First-principles data

At the DFT (PBEsol) level, Co8Mn3AlGa4 (space group Pm-3m, no. 221) shows a density of states within about 0.4 eV of the Fermi energy of 0.702 states/eV per atom, a spin polarisation in the vicinity of the Fermi level of 54.09 % and a highest spin moment of any atom of 2.683 μB.

According to optB86b-vdW+SOC, PuGe2 (space group C2/c, no. 15) has a density of states within about 0.4 eV of the Fermi energy of 1.651 states/eV per atom, a highest spin moment of any atom of 4.641 μB and a maximum magnitude of the site-projected orbital moment of 2.400 μB.

According to optB86b-vdW, B1-MoN (space group Fm-3m, no. 225) has a density of states within about 0.4 eV of the Fermi energy of 0.849 states/eV per atom.

According to r2SCAN+rVV10, CuNiO2 (space group Pmmm) (+1% uniaxial strain along [010]) has a density of states within about 0.4 eV of the Fermi energy of 0.493 states/eV per atom.

According to vdW-DF-cx, TaSTe (space group F-43m, no. 216) has a density of states within about 0.4 eV of the Fermi energy of 0.700 states/eV per atom.

According to SOGGA, V5P6 (space group Cmmm, no. 65) has a density of states within about 0.4 eV of the Fermi energy of 0.605 states/eV per atom, a spin polarisation in the vicinity of the Fermi level of 3.95 % and a highest spin moment of any atom of 1.020 μB.

According to TM, BaCuCrAs2 (space group I-4m2) (spins up-up-down) has a density of states within about 0.4 eV of the Fermi energy of 0.699 states/eV per atom, a spin polarisation in the vicinity of the Fermi level of 7.31 %, a highest spin moment of any atom of 2.699 μB and a ΔE relative to the FM-initialised state of 239.6 meV per Cr atom.

According to BEEF-vdW, ScRhCoSi2 (space group F222, no. 22) has a density of states within about 0.4 eV of the Fermi energy of 0.521 states/eV per atom.